Si_Sn-doped Zn<sub>2</sub>SnO<sub>4</sub> (P<sub>4122</sub>) at 12.5% site fraction, 1.5×10²¹ Si/cm³, periodically repeated neutral dopants, lattice constants fixed at the undoped r2SCAN values, no SOC by LAK on r2SCAN geometries (remark: the same calculation in HSE06 missed its lab check; other states lie between the host-like edges) -> calculated change in the band gap on doping (between the host-like band edges) -0.015 eV
reaction Ni(acac)2* → Ni(acac)* + acac* on Ni/Si-terminated NiSi(010) (axes b < a < c), acac: acetylacetonate by RPBE//rev-vdW-DF2 (remark: this method puts whole depositions too far uphill; may include a sideways shift of the top layer, which this method favours) -> reaction energy (each species adsorbed separately) -0.46 eV